We ran HSE06 hybrid DFT on Sc4O3SeS2 (C2) (remark: doubtful: it includes the strain energy of another functional's geometry) and found that its ΔH$_{mix}$ relative to Sc$_4$O$_3$S$_3$ (R32) and Sc$_4$O$_3$Se$_3$ (R32) is 2.266 meV per atom.